Computed values

With DFT-r2SCAN, we obtain for Sc4Sb2AsS (P2/m) a reflectance (450 nm) of 41 %, a reflectance (550 nm) of 38 %, a reflectance (633 nm) of 37 % and a reflectance (650 nm) of 37 %. Calculations on La2Ni4AlSn3 (P-4m2) with DFT-r2SCAN yield a reflectance (450 nm) of 43 %, a reflectance (550 nm) of 43 %, a reflectance (633 nm) of 47 % and a reflectance (650 nm) of 48 %. With DFT-r2SCAN, we obtain for NbCuGaAl (Pmmm) a reflectance (450 nm) of 45 %, a reflectance (550 nm) of 45 %, a reflectance (633 nm) of 45 % and a reflectance (650 nm) of 45 %. Calculations on Y6Ni2Bi (Immm) with DFT-r2SCAN yield a reflectance (450 nm) of 48 %, a reflectance (550 nm) of 47 %, a reflectance (633 nm) of 48 % and a reflectance (650 nm) of 49 %. With DFT-r2SCAN, we obtain for BaSr4In2 (R-3m) a reflectance (450 nm) of 37 %, a reflectance (550 nm) of 50 %, a reflectance (633 nm) of 51 % and a reflectance (650 nm) of 51 %. With r2SCAN+rVV10, we obtain for Ca6Bi2NS (Fm-3m) a reflectance (450 nm) of 38 %, a reflectance (550 nm) of 28 %, a reflectance (633 nm) of 21 % and a reflectance (650 nm) of 20 %. With DFT-r2SCAN, we obtain for DyAl3 (R-3m) a reflectance (450 nm) of 63 %, a reflectance (550 nm) of 59 %, a reflectance (633 nm) of 58 % and a reflectance (650 nm) of 58 %. Calculations on Nb4CP2 (P-62m) with DFT-r2SCAN yield a reflectance (450 nm) of 51 %, a reflectance (550 nm) of 54 %, a reflectance (633 nm) of 55 % and a reflectance (650 nm) of 55 %. With DFT-r2SCAN, we obtain for ThCd2Pb (P4/mmm) a reflectance (450 nm) of 53 %, a reflectance (550 nm) of 58 %, a reflectance (633 nm) of 66 % and a reflectance (650 nm) of 68 %. Calculations on La3Al3Si2 (Cmcm) with DFT-r2SCAN yield a reflectance (450 nm) of 45 %, a reflectance (550 nm) of 48 %, a reflectance (633 nm) of 50 % and a reflectance (650 nm) of 51 %. With DFT-r2SCAN, we obtain for ScTa2Ir9 (P4/mmm) a reflectance (450 nm) of 59 %, a reflectance (550 nm) of 53 %, a reflectance (633 nm) of 50 % and a reflectance (650 nm) of 49 %. Calculations on CaCuGe3 (C2/m) with DFT-r2SCAN yield a reflectance (450 nm) of 56 %, a reflectance (550 nm) of 58 %, a reflectance (633 nm) of 58 % and a reflectance (650 nm) of 58 %. With DFT-r2SCAN, we obtain for CuAuZn4 (C2/m) a reflectance (450 nm) of 63 %, a reflectance (550 nm) of 78 %, a reflectance (633 nm) of 84 % and a reflectance (650 nm) of 85 %. With DFT-r2SCAN, we obtain for LaNiPt (P-6m2) a reflectance (450 nm) of 53 %, a reflectance (550 nm) of 54 %, a reflectance (633 nm) of 54 % and a reflectance (650 nm) of 55 %. Calculations on La4Bi2PTe (P2/m) with r2SCAN+rVV10 yield a reflectance (450 nm) of 37 %, a reflectance (550 nm) of 35 %, a reflectance (633 nm) of 32 % and a reflectance (650 nm) of 32 %. Calculations on Ca3In4Ge2 (P-62m) with DFT-r2SCAN yield a reflectance (450 nm) of 60 %, a reflectance (550 nm) of 61 %, a reflectance (633 nm) of 60 % and a reflectance (650 nm) of 59 %. Calculations on La2Zn3Ga (Fmmm) with DFT-r2SCAN yield a reflectance (450 nm) of 54 %, a reflectance (550 nm) of 53 %, a reflectance (633 nm) of 54 % and a reflectance (650 nm) of 55 %. With DFT-r2SCAN, we obtain for Fe2CoAuN (P4/mmm) a reflectance (450 nm) of 47 %, a reflectance (550 nm) of 47 %, a reflectance (633 nm) of 50 % and a reflectance (650 nm) of 51 %. Calculations on Zr2InGa2 (P4/mbm) with DFT-r2SCAN yield a reflectance (450 nm) of 52 %, a reflectance (550 nm) of 49 %, a reflectance (633 nm) of 50 % and a reflectance (650 nm) of 51 %. With DFT-r2SCAN, we obtain for Ti2Pd9Bi (P4/mmm) a reflectance (450 nm) of 62 %, a reflectance (550 nm) of 65 %, a reflectance (633 nm) of 63 % and a reflectance (650 nm) of 63 %. Calculations on Ca2MgNiGa6 (P-3m1) with DFT-r2SCAN yield a reflectance (450 nm) of 54 %, a reflectance (550 nm) of 52 %, a reflectance (633 nm) of 53 % and a reflectance (650 nm) of 55 %. With DFT-r2SCAN, we obtain for CrMnAlC (P-3m1) a reflectance (450 nm) of 44 %, a reflectance (550 nm) of 49 %, a reflectance (633 nm) of 49 % and a reflectance (650 nm) of 48 %. Calculations on HfPt2Al3 (Pmc21) with DFT-r2SCAN yield a reflectance (450 nm) of 56 %, a reflectance (550 nm) of 59 %, a reflectance (633 nm) of 57 % and a reflectance (650 nm) of 57 %. With DFT-r2SCAN, we obtain for YSc2Zn2 (P4/mbm) a reflectance (450 nm) of 41 %, a reflectance (550 nm) of 48 %, a reflectance (633 nm) of 58 % and a reflectance (650 nm) of 60 %.